At the r2SCAN level, glassy Co37Fe30Y20Ni13 (remark: a learned potential made the glass) shows a gravimetric density of 7.106 g/cm3, an average bond length d_avg of 2.736 angstrom and an energy of formation of -0.00565 eV/atom.

According to r2SCAN with HSE06's shift, Ge25Te25Se50 glass (at.%) (remark: a learned potential made the glass; this method failed a lab check: Tauc gap, between like materials) has a calculated Tauc-plot optical bandgap of 1.13 eV.

According to r2SCAN, glassy W50Nb12B38 (remark: a learned potential made the glass) has a gravimetric density of 14.10 g/cm3, a CN_avg of 11.4, an average bond length d_avg of 2.614 angstrom and an energy of formation of -0.0351 eV/atom.

According to r2SCAN+D3, amorphous As24Si11.5Sb11S53.5 (remark: a learned potential made the glass) has a ΔE_f of -0.284 eV/atom.

According to r2SCAN with HSE06's shift, (TiO2)0.629(La2O3)0.258(HfO2)0.113 glass (remark: a learned potential made the glass) has a calculated Tauc-plot optical bandgap of 4.48 eV and a n (λ = 633 nm) of 2.171.

According to r2SCAN+rVV10, Si0.51Al0.49O0.77N0.656 glass (remark: a learned potential made the glass) has a gravimetric density of 2.995 g/cm3, an E of 180 GPa, a mean number of nearest neighbours around a cation of 4.19, an average bond length d_avg of 1.776 angstrom and an energy of formation of -2.15 eV/atom.

According to r2SCAN, Zr50Ir10N40 glass (at.%) (remark: a learned potential made the glass) has a gravimetric density of 7.677 g/cm3 and an energy of formation of -1.37 eV/atom.

At the r2SCAN level, (Ga2O3)0.28(SiO2)0.4(WO3)0.267(In2O3)0.053 glass (remark: a learned potential made the glass) shows a dielectric constant κ (static) of 7.49.